{"compound": "TiCpCl3 adsorbed on Al-terminated Al3Ti(110) precovered with 17.9 Ti per nm²", "system": "1.4 nm² cell", "method": "rev-vdW-DF2", "remark": "the surface itself rearranges; the program warned about an electronic state; the layer rearranges into a lower form than its reference; an adsorbed state may be short-lived; it may split as it lands", "minimum Ti(ads)-Ti(surf) bond distance [angstrom]": 2.66, "minimum adsorbate–surface C–Ti distance [angstrom]": 2.51, "minimum adsorbate–surface Cl–Ti distance [angstrom]": 2.43, "d_max(Ti-C) within the adsorbate [angstrom]": 2.43, "longest carbon-carbon bond length in the adsorbate [angstrom]": 1.44, "d_max(Ti-Cl) within the adsorbate [angstrom]": 2.79}